Computed values

monoclinic HfO2 (space group P2_1/c, monoclinic), (C_O + H_i) complex, charge 0, spin 1/2, on the O site with 3 Hf at a mean 2.08 Å, about C1 symmetry, nucleus: H with 1 C at 1.10 Å and 1 Hf at 2.24 Å, part of the defect, 1.1 Å from the atom with the most spin | HSE (remark: this charge is never the stable one) | isotropic ¹H hyperfine coupling a: -35.6 MHz | axial ¹H hyperfine coupling b (A∥ = a + 2b): -16.1 MHz | net spin on the atom (in its Voronoi cell): 0.064 electrons | net s spin on the atom (in its PAW sphere): -0.009 electrons | net p spin on the atom (in its PAW sphere): 0.006 electrons
α-quartz SiO2 (space group P3221), interstitial H, charge 0, spin 1/2, about C2 symmetry, nucleus: H with 6 O at 2.31 to 2.42 Å and 2 Si at 2.47 Å, part of the defect and with the most spin | HSE (remark: this charge is never the stable one) | isotropic ¹H hyperfine coupling a: 1448 MHz | axial ¹H hyperfine coupling b (A∥ = a + 2b): 2.41 MHz | net spin on the atom (in its Voronoi cell): 0.831 electrons | net s spin on the atom (in its PAW sphere): 0.386 electrons | net p spin on the atom (in its PAW sphere): 0.001 electrons
3C-SiC (space group F-43m, cubic), (Vac_Si + H_i) complex, 3C polytype, charge -1, spin 1, about C3v symmetry, nucleus: H with 1 C at 1.10 Å, part of the defect, 2.5 Å from the atom with the most spin | PBEsol on HSE06 geometries | isotropic ¹H hyperfine coupling a: -0.44 MHz | axial ¹H hyperfine coupling b (A∥ = a + 2b): 0.66 MHz | net spin on the atom (in its Voronoi cell): 0.040 electrons
beta-Si3N4 (space group P6_3/m, hexagonal), (C_Si + H_i) complex, charge 0, spin 1/2, about Cs symmetry, nucleus: H with 1 N at 1.00 Å, part of the defect, 1.88 Å from the atom with the most spin | r²SCAN on HSE06 geometries (remark: this charge is never the stable one) | isotropic ¹H hyperfine coupling a: 0.62 MHz | axial ¹H hyperfine coupling b (A∥ = a + 2b): 8.34 MHz | net spin on the atom (in its Voronoi cell): 0.015 electrons
Si, (Fe_i + H_i) complex, charge +1, spin 1, about Cs symmetry, nucleus: H with 2 Si at 1.64 to 1.72 Å, part of the defect, 3.09 Å from the atom with the most spin | DD-PBE0 on HSE06 geometries | isotropic ¹H hyperfine coupling a: -44.9 MHz | axial ¹H hyperfine coupling b (A∥ = a + 2b): 2.52 MHz | net spin on the atom (in its Voronoi cell): -0.043 electrons
sapphire (Al2O3), (Mg_Al + H_i) complex, charge +1, spin 1/2, about C1 symmetry, nucleus: H with 1 O at 0.99 Å, part of the defect, 2.35 Å from the atom with the most spin | r²SCAN on HSE06 geometries (remark: this charge is never the stable one) | isotropic ¹H hyperfine coupling a: 0.27 MHz | axial ¹H hyperfine coupling b (A∥ = a + 2b): 4.09 MHz | net spin on the atom (in its Voronoi cell): 0.000 electrons
m-ZrO2, (N_O + H_i) complex, charge +1, spin 1/2, on the O site with 3 Zr at a mean 2.09 Å, about C1 symmetry, nucleus: H with 1 N at 1.03 Å and 2 Zr at 2.38 to 2.45 Å, part of the defect, 1.03 Å from the atom with the most spin | DD-PBE0 on HSE06 geometries (remark: this charge is never the stable one) | isotropic ¹H hyperfine coupling a: -42.4 MHz | axial ¹H hyperfine coupling b (A∥ = a + 2b): 25.8 MHz | net spin on the atom (in its Voronoi cell): 0.044 electrons
Si2N2O (space group Cmc2_1, orthorhombic), H_i, charge 0, spin 1/2, about Cs symmetry, nucleus: H with 2 O at 2.34 to 2.44 Å and 2 N at 2.55 Å, part of the defect and with the most spin | HSE (remark: this charge is never the stable one) | isotropic ¹H hyperfine coupling a: 1421 MHz | axial ¹H hyperfine coupling b (A∥ = a + 2b): -1.10 MHz | net spin on the atom (in its Voronoi cell): 0.857 electrons | net s spin on the atom (in its PAW sphere): 0.380 electrons
beta-Ga2O3 (space group C2/m, monoclinic), (Mg_Ga + H_i) complex, charge +1, spin 1/2, on the Ga site with 6 O at a mean 2.00 Å, about C1 symmetry, nucleus: H with 1 O at 0.98 Å, part of the defect, 3.62 Å from the atom with the most spin | HSE | isotropic ¹H hyperfine coupling a: -0.04 MHz | axial ¹H hyperfine coupling b (A∥ = a + 2b): 1.40 MHz | net spin on the atom (in its Voronoi cell): 0.000 electrons
GaN, (Fe_Ga + H_i) complex, charge +1, spin 5/2, about C3v symmetry, nucleus: H with 1 N at 1.01 Å and 1 Fe at 2.04 Å, part of the defect, 2.04 Å from the atom with the most spin | PBEsol on HSE06 geometries | isotropic ¹H hyperfine coupling a: -1.35 MHz | axial ¹H hyperfine coupling b (A∥ = a + 2b): 8.42 MHz | net spin on the atom (in its Voronoi cell): 0.051 electrons
BN (space group F-43m), interstitial H, charge 0, spin 1/2, about C3v symmetry, nucleus: H with 1 N at 1.05 Å and 1 B at 1.31 Å, part of the defect, 1.31 Å from the atom with the most spin | HSE | isotropic ¹H hyperfine coupling a: 15.0 MHz | axial ¹H hyperfine coupling b (A∥ = a + 2b): 55.9 MHz | net spin on the atom (in its Voronoi cell): 0.153 electrons | net s spin on the atom (in its PAW sphere): 0.008 electrons | net p spin on the atom (in its PAW sphere): 0.044 electrons